First-principles data

PBEsol gives the band of the bend of OH bonded to Si (mixed with the Si-O stretch of OH bonded to Si; motion of the slab's own bonds; the lower in wavenumber of 2 such; one mode per cell) at the reacting site before the step O-SiMe3* + MoO2Cl2 → O-MoO2Cl* + SiMe3Cl (earlier: SiMe3(NMe2) binds at O-H and loses NMe2 as HNMe2) on α-cristobalite SiO2(101) surface with 4.9 single silanol groups per nm² (computational cell 1.6 nm² in area) (remark: not checked against measurements) an infrared intensity (per cell, field normal to the surface) of 6.7 km/mol.

PBEsol gives the band of the antisymmetric Ge-H stretch of GeH3 bonded to Si (2 modes per cell) at the reacting site after the step Ge2H6(g) → GeH3* + GeH3* (at two top atoms that face each other across a trough (bare Si and bare Si)) on otherwise hydrogen-covered silicon (110) face (computational cell 1.3 nm² in area) (remark: not checked against measurements; the product may have lower forms) an infrared intensity (per cell, field normal to the surface) of 2.2 km/mol.